| crystal | symmetry | case | experiment | functional | remark | result |
|---|---|---|---|---|---|---|
| K2Li2RhO4 | C2/m, #12 | Na substitutional on Li, x_Na = 12.5% | - | r²SCAN | - | lattice constant a 12.00 Å; lattice constant b 3.249 Å; lattice constant c 6.023 Å; mean distance from the doped site to its 4 nearest neighbours 2.127 Å; change in volume per atom 3.847 % |
| stannite CZGeSe | I-42m, #121 | Pd substitutional on Cu, substitution level 1/8 | - | vdW-DF2 | doubtful: it includes the strain energy of another functional's geometry | substitution energy 0.63 eV |
| GaSF | R3m, #160 | two-dimensional crystal, N = 4 layers | - | r2SCAN+D3(BJ) | - | mean distance to the nearest neighbour 1.923 Å; height between the outermost atoms 18.39 Å; mean spacing of the layers 5.233 Å |
| TiNbWN3 | P-6, #174 | neutral Nb vacancy, supercell size: 36 atoms | - | MVS | - | density of states within about 0.4 eV of the Fermi level 0.162 states/eV per atom |
| GeS | R3m | (11-20) surface, 11.3 Å film | bulk GeS (Pnma): band gap 1.77 eV (298 K) | HSE06@PBE | - | computed band gap 1.24 eV |
| Bi3SbSe3Te3 | Cm, #8 | Hf substitutional on Bi (site 2 of 3), substitution level 1/9 | - | LDA | doubtful: it includes the strain energy of another functional's geometry | substitution energy -1.57 eV |
| Pd3AgS4 | P42/m | neutral Pd vacancy (site 2 of 2), 32-atom cell, from the pure elements | - | GGA-PBEsol | - | defect formation energy 2.08 eV |
| W5Ir4Ni | P4/mmm, #123 | (101) facet, thickness t = 10.8 Å | - | r2SCAN+rVV10 | - | surface energy 3.83 J/m² |
| Cs2NaTlF6 | Fm-3m, #225 | - | - | r2SCAN50 | - | computed widest gap near the Fermi level 9.358 eV; computed gap between filled and empty levels 9.358 eV |
| Be3CdZn3S7 | R3m, #160 | neutral Be vacancy (site 1 of 3), supercell size: 42 atoms | - | LDA | doubtful: the moment doesn't fit the electron count, so bands are partly filled on this k-mesh | net spin moment of the cell 1.647 μB; largest spin moment on one atom 0.207 μB |
| Ca3PdAl3Ge2 | P-62m, #189 | (10-10) facet, thickness t = 18.0 Å | - | r2SCAN+SOC | - | computed band gap 0.00 eV |
| HfMnAu4 | P4/mmm, #123 | Zr substitutional on Hf, substitution level 1/4 | - | BEEF-vdW | - | density of states within about 0.4 eV of the Fermi level 0.445 states/eV per atom; spin polarisation near the Fermi level 8.83 %; net spin moment of the cell 15.83 μB; largest spin moment on one atom 4.009 μB |